r2SCAN on HSE06 geometries run on 4H-carborundum in P6_3mc, Be replacing C, 4H polytype, charge -1, spin 1/2, on the quasi-cubic site of C, about Cs symmetry, nucleus: C with 4 Si at 1.88 to 1.92 Å, 3.08 Å from the atom with the most spin, mean of 2 alike finished: spin density integrated over the atom's Voronoi cell = 0.081 electrons
PBEsol on HSE06 geometries run on hafnium(IV) oxide in Pca2_1, Ti replacing Hf complexed with Al replacing Hf, charge 0, spin 1/2, about C1 symmetry, nucleus: Hf with 7 O at 2.02 to 2.26 Å, 2.23 Å from the atom with the most spin (remark: a lower, rearranged state exists; the electron may be partly the host's own) finished: spin density integrated over the atom's Voronoi cell = -0.005 electrons
PBEsol on HSE06 geometries run on hafnium zirconate in Pc, W replacing Hf complexed with Al replacing Zr, polar orthorhombic phase, Hf and Zr in alternate (001) planes, charge 0, spin 1/2, about C1 symmetry, nucleus: W with 7 O at 1.91 to 2.25 Å, part of the defect and with the most spin finished: spin density integrated over the atom's Voronoi cell = 0.673 electrons
PBEsol on HSE06 geometries run on elemental silicon, Ni interstitial complexed with a Zn substitutional, charge -1, spin 1/2, about Cs symmetry, nucleus: Si with 4 Si at 2.36 Å, 8.01 Å from the atom with the most spin, mean of 2 alike finished: spin density integrated over the atom's Voronoi cell = 0.013 electrons
DD-PBE0 on HSE06 geometries run on α-quartz SiO2 in P3221, Hf on Si's site next to Sn on Si's site, charge -1, spin 1/2, about C1 symmetry, nucleus: Sn with 4 O at 1.99 to 2.06 Å, part of the defect and with the most spin (remark: a lower, rearranged state exists) finished: spin density integrated over the atom's Voronoi cell = 0.478 electrons
r2SCAN on HSE06 geometries run on wurtzite GaN in P63mc, W on Ga's site, charge +1, spin 1, about C3v symmetry, nucleus: W with 4 N at 1.98 to 2.03 Å, part of the defect and with the most spin finished: spin density integrated over the atom's Voronoi cell = 1.410 electrons
HSE06 run on gallium monoarsenide, vanadium replacing Ga, charge 0, spin 1, about Td symmetry, nucleus: Ga with 4 As at 2.45 to 2.46 Å, 4.02 Å from the atom with the most spin, mean of 12 alike finished: spin density integrated over the atom's Voronoi cell = 0.005 electrons, s-orbital spin population in the atom's PAW sphere = 0.003 electrons, PAW-sphere p spin population of the atom = 0.004 electrons, d contribution to the site's PAW-sphere spin magnetisation = -0.001 electrons
HSE06 run on β-Si3N4 in P63/m, Hf on Si's site next to Si on N's site, charge 0, spin 1/2, on the N site with 3 Si at a mean 1.74 Å, about C1 symmetry, nucleus: Si with 4 N at 1.71 to 1.76 Å, 3.49 Å from the atom with the most spin finished: spin density integrated over the atom's Voronoi cell = 0.003 electrons, s-orbital spin population in the atom's PAW sphere = 0.001 electrons, PAW-sphere p spin population of the atom = 0.001 electrons, d contribution to the site's PAW-sphere spin magnetisation = 0.001 electrons
PBEsol on HSE06 geometries run on germanium, Ti interstitial, at the measured lattice, charge +1, spin 3/2, about Td symmetry, nucleus: Ge with 4 Ge at 2.45 Å, 8.49 Å from the atom with the most spin, mean of 12 alike finished: spin density integrated over the atom's Voronoi cell = 0.003 electrons
r2SCAN on HSE06 geometries run on cubic diamond (carbon), vacancy complexed with a Ge substitutional, charge -1, spin 1/2, about C2h symmetry, nucleus: C with 4 C at 1.52 to 1.55 Å, 2.44 Å from the atom with the most spin, mean of 4 alike finished: spin density integrated over the atom's Voronoi cell = 0.015 electrons